DFT results

[r2SCAN+rVV10] bare GaN (10-10) substrate, surface N atom (bonded to 3 Ga, and to C of the adsorbate; level with the adsorbate-free surface's top heavy atom) beside intact adsorbed RuCp2, areal coverage of 1.01 per square nanometer (remark: partly dissociated, with a bond stretched by over 18%): shortest N–Ga bond = 1.94 Å, max. N-Ga bond distance = 2.02 Å, N–C(ads) bond length = 1.48 Å